Calculated properties

Formula	Space group	Theory	ΔE<sub>f</sub> [eV atom⁻¹]
SnCdGe<sub>2</sub>O<sub>4</sub>	Cm, No. 8	rev-vdW-DF2	-1.20
Ge<sub>2</sub>ZrTiO<sub>6</sub>	Pmm2, No. 25	PBEsol	-2.27